First-principles data

Task: estimate the PBEsol result for the band of the C-C stretch of CH bonded to two C (mixed with the bend of CH bonded to two C; skeletal bend at Si bonded to C and three O; the 3rd highest in wavenumber of 4 such; one mode per cell) at the reacting site after the step O-H* + SiPh(OMe)3 → O-SiPh(OMe)2* + MeOH on α-cristobalite SiO2(101) with 4.9 single silanols per nm² (1.6 nm² cell) (remark: such values missed their lab check in r2SCAN+rVV10; the product may have lower forms).
Answer: harmonic vibrational wavenumber ν̃ 1283 cm-1

Task: estimate the RPBE at r2SCAN's lattice result for a H interstitial defect paired with Sc on the Ga site in hexagonal GaN (charge -1, Cs symmetry, local vibrational mode: the 3rd highest of 4).
Answer: ω_harm 1169 cm-1

Q: What does rev-vdW-DF2 give for the band of the skeletal bend at CH bonded to two C (mixed with the bend of CH bonded to two C and Cu; C-C stretch of CH bonded to two C; the 2nd highest in wavenumber of 5 such; one mode per cell) at the reacting site after the step aniline → NHPh* + H* (aniline dissociates at a bond to H) on clean (111) surface of copper (cell area 0.9 nm²) (remark: such values missed their lab check in r2SCAN+rVV10; the product may have lower forms)?
A: The harmonic vibrational wavenumber ν̃ is 808 cm-1.

Q: What does ωB97X-D3(BJ) give for gaseous YI3⁺ (doublet, cation of: yttrium triiodide)?
A: The harmonic wavenumber of normal mode 1 of 6 in order of increasing frequency is 31 cm-1, the harmonic wavenumber of normal mode 2 of 6 in order of increasing frequency is 35 cm-1, the harmonic wavenumber of normal mode 3 of 6 in order of increasing frequency is 106 cm-1, the harmonic wavenumber of normal mode 4 of 6 in order of increasing frequency is 178 cm-1, the harmonic wavenumber of normal mode 5 of 6 in order of increasing frequency is 218 cm-1 and the harmonic wavenumber of normal mode 6 of 6 in order of increasing frequency is 286 cm-1.

Task: estimate the PBEsol at r2SCAN's lattice result for a H interstitial defect in zinc-blende CdTe (charge -1, C2v symmetry, local vibrational mode: the 3rd highest of 3, a bend or wag of H across its bonds to Cd and Cd).
Answer: harmonic frequency calculated in the 64-atom host supercell with one k-point 513 cm-1

Q: What does rev-vdW-DF2 give for the band of the umbrella of SiH3 bonded to Ge (one mode per cell) at the reacting site after the step SiH3Cl(g) → SiH3* + Cl* (at the two atoms of one dimer (bare Ge and bare Ge)) on otherwise H-passivated Si(001)-(2×1) surface (cell area 2.4 nm²) (remark: the product may have lower forms)?
A: The harmonic vibrational wavenumber ν̃ is 820 cm-1.

Q: What does PBEsol give for the band of the symmetric C-H stretch of CH2 bonded to two C (mixed with the symmetric C-H stretch of CH3 bonded to C; one mode per cell) at the reacting site after the step N-H* + Si(nPr)Cl3 → N-Si(nPr)Cl2* + HCl on β-Si3N4(0001) with 6.0 NH2 and 6.0 NH per nm² (1.5 nm² cell) (remark: such values missed their lab check in r2SCAN+rVV10; the product may have lower forms)?
A: The harmonic vibrational wavenumber ν̃ is 2938 cm-1.

Task: estimate the PBEsol result for the band of the bend of CH bonded to three C (the lower in wavenumber of 2 such; 8 modes per cell) on diamond(100)-(2×1), with one H on each dimer atom (cell area 1.0 nm²) (remark: less sure, as it couples to atoms that were held).
Answer: intensity-weighted mean harmonic frequency 1111 cm-1

Q: What does r2SCAN+rVV10 give for a gain peak (mostly the antisymmetric Si-H stretch of SiH3 bonded to O) in the infrared difference spectrum (after less before, reacting groups only, field normal to the surface, 20 cm-1 line width) of the step O-H* + SiH3(NSi2H6) → O-SiH3* + disilazane on hydroxylated (0001) surface of α-Al2O3 at a bridging OH coverage of 15.3 nm⁻² (cell area 1.4 nm²) (remark: such values missed their lab check in r2SCAN+rVV10; the product may have lower forms)?
A: The harmonic vibrational wavenumber ν̃ is 2165 cm-1.

Task: estimate the r2SCAN+rVV10 result for a gain peak (mostly the C-H stretch of CH bonded to two C; the lower in wavenumber of 2 such) in the infrared difference spectrum (after less before, reacting groups only, field normal to the surface, 20 cm-1 line width) of the step OH* + aniline → NHPh* + H2O on (-111) facet of monoclinic HfO2 hydroxylated to 2.3 terminal and 2.3 bridging OH sites per nm² (cell area 1.3 nm²) (remark: such values missed their lab check in r2SCAN+rVV10; the product may have lower forms).
Answer: harmonic vibrational wavenumber ν̃ 3158 cm-1

Task: estimate the ωB97X-D3(BJ) result for gaseous SnClBr (name: bromochlorotin).
Answer: harmonic wavenumber of normal mode 1 of 3 in order of increasing frequency 107 cm-1, harmonic wavenumber of normal mode 2 of 3 in order of increasing frequency 261 cm-1 and harmonic wavenumber of normal mode 3 of 3 in order of increasing frequency 364 cm-1

Q: What does RPBE at r2SCAN's lattice give for a H interstitial defect paired with a Si vacancy in zinc-blende GeSi (an ordered alloy, charge +1, C3v symmetry, local vibrational mode: the 2nd highest of 2, a bend or wag of H across its bond to Ge, 2-fold degenerate) (remark: the cell may be too small)?
A: The harmonic frequency calculated in the 64-atom host supercell with one k-point is 527 cm-1.

Task: estimate the ωB97X-D3(BJ) result for gaseous YHCl2⁺ (doublet, cation of: dichlorohydridoyttrium).
Answer: harmonic wavenumber of normal mode 1 of 6 in order of increasing frequency 27 cm-1, harmonic wavenumber of normal mode 2 of 6 in order of increasing frequency 68 cm-1, harmonic wavenumber of normal mode 3 of 6 in order of increasing frequency 84 cm-1, harmonic wavenumber of normal mode 4 of 6 in order of increasing frequency 429 cm-1, harmonic wavenumber of normal mode 5 of 6 in order of increasing frequency 448 cm-1 and harmonic wavenumber of normal mode 6 of 6 in order of increasing frequency 655 cm-1

Task: estimate the r2SCAN+rVV10 result for the band of the Al-N stretch of NH2 bonded to Al (mixed with the motion of the slab's own bonds; wag of NH2 bonded to Al; the lower in wavenumber of 2 such; 11 modes per cell) on AlN(0001), with NH2 on three in four of the top Al atoms and NH3 on the rest (1.0 nm² cell) (remark: the slab has an unscreened polarization field).
Answer: intensity-weighted mean harmonic frequency 653 cm-1 and vibrational wavenumber in the harmonic approximation with hydrogen exchanged for deuterium 616 cm-1

Q: What does RPBE at r2SCAN's lattice give for a H interstitial defect paired with a Ti vacancy in anatase O2Ti (I41/amd) (charge -3, C1 symmetry, local vibrational mode: the highest of 2, mainly a stretch of O-H) (remark: rough, as the stretch pulls hard on its neighbours)?
A: The ω_harm is 3062 cm-1.

Task: estimate the RPBE at r2SCAN's lattice result for a C antisite on the Si site in zinc-blende CSi (3C polytype, charge 0, Td symmetry, local vibrational mode: the highest of 2, mostly of atoms other than the defect's C, in a phonon gap) (remark: its lab check passed, but had no case like this).
Answer: ω_harm 715 cm-1